DFT results

theta-TaN in P-6m2, Zr on Ta's site next to a vacancy of Ta, in the lowest form on its migration path
functional: RPBE
remark: not checked against measurements
on-site magnetic moment of the solute: 0.0 Bohr magnetons
defect-induced change in total magnetic moment: 0.0 Bohr magnetons

Ni in Fm-3m, Ge on Ni's site next to a vacancy of Ni, in the lowest form on its migration path
functional: RPBE
on-site magnetic moment of the solute: -0.1 Bohr magnetons
defect-induced change in total magnetic moment: -2.9 Bohr magnetons